DFT results

- A-type La2O3, fluorine substitutional on oxygen next to an oxygen-site vacancy, charge -2, spin 3/2, on the O site with 6 La at a mean 2.73 Å and the O site with 4 La at a mean 2.39 Å, about Cs symmetry, nucleus: La with 6 O at 2.41 to 2.86 Å, 3.69 Å from the atom with the most spin: r2SCAN on HSE06 geometries (remark: hardly checked against measurements for such a metal; the ground state is unsure; the orbital term is left out, and may be large; the isotropic part lacks core polarization) ¹³⁹La isotropic hyperfine coupling constant -19.8 MHz, lanthanum-139 axial hyperfine parameter b (with A∥ = a + 2b) 1.14 MHz